| Compound | Case | Theory | Remark | Result |
|---|---|---|---|---|
| Th diffusion along the coherent interface of Ir(111) with Ru(0001) | domain matching at 1:1 surface unit cells, 0° twist, Ru carrying strains of 0.5% and 0.5% | RPBE | the same calculation in r2SCAN missed its lab check; an idealized interface | migration energy of the Th–vacancy pair on Ir sites along [-101] 2.43 eV; migration energy of the Th–vacancy pair on Ir sites along [1-21] 2.43 eV |
| Th transport along the Σ9 (221) symmetric [1-10]-tilt grain boundary in face-centered cubic Ir | - | RPBE | the same calculation in r2SCAN missed its lab check | migration energy of the Th–vacancy pair on Ir sites along [1-10] 3.03 eV; migration energy of the Th–vacancy pair on Ir sites along [11-4] 4.15 eV |